According to r²SCAN+rVV10 with HSE06 band edges, the NaHF₂(112̄0) [R3̄m]/BaO(100) [Fm3̄m] heterointerface has a valence band offset ΔEv (positive if lower in BaO) of -5.59 eV and a conduction band offset ΔEc (positive if lower in BaO) of 0.60 eV.
At the r²SCAN with HSE06 band edges level, a WSi₂ contact on Si(001) (remark: this method failed its lab check) shows an Ec − EF at the interface of 0.61 eV and an EF − Ev at the interface of 0.51 eV. In the lab, WSi2 on Si shows a Schottky barrier for electrons of 0.65 eV (n-type, approximate) and a Schottky barrier for holes of 0.43 eV (p-type).
At the HSE06 level, interstitial hydrogen impurity at the interface between Pd(001) and GaN(0001) (at a coverage of 1.42 × 10¹⁴ atoms cm⁻²) (remark: the cell has a built-in field; a lone dopant may differ; an idealized interface; the same calculation in r2SCAN failed its lab check on Si and Ge) shows a barrier height for electrons (ΦB,n) of 1.78 eV and a barrier height for hole injection from the contact of 1.41 eV.
At the r²SCAN+rVV10 with HSE06 band edges level, the CdTe(110) [F4̄3m]/CdS(112̄0) [P6₃mc] heterointerface shows a valence band offset ΔEv (positive if lower in CdS) of 1.10 eV and a conduction band offset ΔEc (positive if lower in CdS) of 0.20 eV. In experiments on the interface of CdTe with CdS, the valence band offset is 0.94 eV (in size) and the conduction band offset is 0.03 eV (CdTe's edge is the higher, approximate, actual solar-cell interface).
According to r²SCAN with hybrid band edges, amorphous Sc0.7Sr0.3O1.35 on GaN (remark: a learned potential made the glass; this method failed a lab check: barrier for electrons) has a conduction band offset ΔEc (positive if lower in GaN) of 1.561 eV.
According to r²SCAN+rVV10, La(0001) [P6₃/mmc] on CuAl₂(211) [I4/mcm] has a work of separation W_sep of 2.49 J m-2, a shortest interfacial contact distance of 2.87 Å and a work function difference (La minus CuAl₂) of -0.87 eV.
At the HSE06 with r²SCAN's spin-orbit shift level, a bilayer with MoₓW₁₋ₓS₂ (x = 0.25) on top of PtS₂ shows a calculated band gap of PtS₂ of 2.621 eV and a calculated band gap of Mo₀.₂₅W₀.₇₅S₂ of 2.048 eV.
According to r²SCAN+rVV10 with HSE06 band edges, the MoS₂(0001) [P6₃/mmc]/ZnPdF₆(011̄2) [R3̄] heterointerface has a valence band offset ΔEv (positive if lower in ZnPdF₆) of 3.28 eV and a conduction band offset ΔEc (positive if lower in ZnPdF₆) of 0.83 eV.
According to r²SCAN+rVV10, Pd(001) on Si-ended Ti3SiC2(0001) (312 MAX structure) (remark: this method failed its lab check) has a work of separation W_sep of 5.35 J m-2, a work of adhesion Wad (at most 2γ_metal) of 4.20 J m-2 and an angle of contact of 0 deg.
At the r²SCAN+rVV10 level, Mo₂GaC(0001) [P6₃/mmc] on K₂SiF₆(110) [Fm3̄m] (remark: this method failed a lab check: work of separation) shows a work of separation W_sep of 0.57 J m-2.
According to r²SCAN+rVV10 with HSE06 band edges, I4/mmm SrGa4(101) on R-3c AlF3(11-20) (remark: this method failed a lab check: a barrier's change between two metals on one substrate) has an Ec − EF at the interface of 1.68 eV and an EF − Ev at the interface of 9.07 eV.
At the r²SCAN+rVV10 level, the interface between Au(111) and NiGe(111) shows a work of separation W_sep of 2.06 J m-2, a work of adhesion Wad (at most 2γ_metal) of 2.06 J m-2, an angle of contact of 47 deg and a vertical distance across the interface of 2.10 Å.
At the r²SCAN+rVV10 with HSE06 band edges level, an YSi₂(101̄1) [P6/mmm]/GeTe(100) [Fm3̄m] Schottky contact (remark: this method failed a lab check: a barrier's change between two metals on one substrate) shows an Ec − EF at the interface of 0.25 eV and an EF − Ev at the interface of 0.03 eV.
According to HSE06, Sb_Ge at the Y₃Ge₅(0001)/Ge(111) interface (at a coverage of 1.2 × 10¹⁴ atoms cm⁻²) (remark: a coarse k-mesh; an idealized interface; the same calculation in r2SCAN failed its lab check) has an n-type SBH modulation by the interfacial dopant, relative to the undoped contact of -0.01 eV.
At the r²SCAN+rVV10 level, P42/mnm MoO2(100) on F-43m SiGe(110) shows a shortest interfacial contact distance of 1.66 Å and a dipole-induced potential shift at the interface of 1.76 eV.
According to r²SCAN+rVV10 with HSE06 band edges, the MgTi₂O₅(001) [Cmcm]/Sc₄C₃(110) [I4̄3d] heterointerface has a valence band offset ΔEv (positive if lower in Sc₄C₃) of -4.23 eV and a conduction band offset ΔEc (positive if lower in Sc₄C₃) of -0.74 eV.
According to r²SCAN+rVV10, the CuCl(100) [F4̄3m]/GaP(100) [F4̄3m] heterointerface, lattice match 2 (remark: this method missed its lab check) has a valence band offset ΔEv (positive if lower in GaP) of 0.99 eV and a conduction band offset ΔEc (positive if lower in GaP) of 0.11 eV.
According to r²SCAN+rVV10, Zn₃Mo₂O₉(101) [P2₁/m] on MgF₂(110) [P4₂/mnm] has a work of separation W_sep of 0.77 J m-2, a shortest interfacial contact distance of 1.98 Å and a dipole-induced potential shift at the interface of -0.36 eV.
According to r²SCAN+rVV10, LiBr(100) [Fm3̄m] on BiOF(001) [P4/nmm] has a work of separation W_sep of 0.72 J m-2, a shortest interfacial contact distance of 1.95 Å and a dipole-induced potential shift at the interface of 1.04 eV.
According to HSE06, interfacial Si occupying the Ga site at the Pt(001)/GaN(0001) contact (at a coverage of 1.42 × 10¹⁴ atoms cm⁻²) (remark: a nearly equal site gives another shift; a coarse k-mesh; a lone dopant may differ; an idealized interface; the same calculation in r2SCAN failed its lab check on Si and Ge) has an n-type SBH modulation by the interfacial dopant, relative to the undoped contact of -0.79 eV.
At the dielectric-dependent PBE0 level, amorphous Sn0.9Ti0.1O2 on Si (remark: a learned potential made the glass; this method failed its lab check) shows a calculated insulator band gap of 3.420 eV.
According to r2SCAN, a CoAl contact on O-terminated diamond(001) has an areal energy density of the interface of -2.42 J m-2.
At the r2SCAN level, a LaSi contact on ZnS(001) shows an areal energy density of the interface of -1.05 J m-2.
At the r²SCAN+rVV10 with HSE06 band edges level, the ZnGa₂O₄(111) [Fd3̄m]/ScAl₃N₄(010) [Cm] [wurtzite (11-20)] heterointerface shows a valence band offset ΔEv (positive if lower in ScAl₃N₄) of -1.27 eV and a conduction band offset ΔEc (positive if lower in ScAl₃N₄) of -1.89 eV.
At the r²SCAN+rVV10 with HSE06 band edges level, an YSi₂(001) [I4₁/amd]/WSe₂(0001) [P6₃/mmc] Schottky contact (remark: this method failed a lab check: a barrier's change between two metals on one substrate) shows an Ec − EF at the interface of 0.66 eV and an EF − Ev at the interface of 0.76 eV.
According to r²SCAN+rVV10, MoSi₂(101) [I4/mmm] on GaSb(110) [F4̄3m] has a shortest interfacial contact distance of 2.42 Å and a dipole-induced potential shift at the interface of 1.14 eV.
According to r²SCAN+rVV10 with HSE06 band edges, the GdGaO₃(110) [Pnma]/TiO₂(101) [P4₂/mnm] heterointerface (remark: 4f levels left out) has a valence band offset ΔEv (positive if lower in TiO₂) of -1.52 eV and a conduction band offset ΔEc (positive if lower in TiO₂) of 0.93 eV.
According to r2SCAN, amorphous Al₂O₃ with a crystalline NbVC₂ overlayer, interfacial oxygen 7 nm⁻² (remark: a learned potential made the glass; this method failed its lab check) has an eWF of 4.889 eV.
At the r²SCAN with hybrid band edges level, amorphous Al₀.₈Dy₀.₂O₁.₅ on GaN (remark: a learned potential made the glass; this method failed a lab check: barrier for electrons; 4f levels left out) shows a conduction band offset ΔEc (positive if lower in GaN) of 2.331 eV.
At the HSE06 with r²SCAN's spin-orbit shift level, a bilayer with MoₓW₁₋ₓTe₂ (x = 0.25) on top of PtSTe shows a calculated band gap of PtSTe of 1.230 eV and a calculated band gap of Mo₀.₂₅W₀.₇₅Te₂ of 1.223 eV.
At the a dielectric-dependent hybrid + SOC level, the interface of β-(AlₓGa₁₋ₓ)₂O₃ (x = 0.625) with β-AlGaO₃ (substrate: β-Al₁.₂₅Ga₀.₇₅O₃(001)) shows a conduction band offset ΔEc (positive if lower in β-Al₁.₂₅Ga₀.₇₅O₃) of -0.221 eV, a calculated band gap of β-Al₁.₂₅Ga₀.₇₅O₃ of 6.701 eV and a calculated band gap of β-AlGaO₃ of 6.410 eV.
According to HSE06, N_Ge or N_Si at the Si₀.₅Ge₀.₅/Si(111) interface (at a coverage of 1.95 × 10¹⁴ atoms cm⁻²) (remark: another sort of site lies lower; the alloy is an ordered stand-in) has an energy change on moving the impurity from bulk silicon to the interface of -0.18 eV, a segregation energy from bulk Si₀.₅Ge₀.₅ of -0.30 eV and a site energy inside Si₀.₅Ge₀.₅ with respect to that inside Si of 0.13 eV.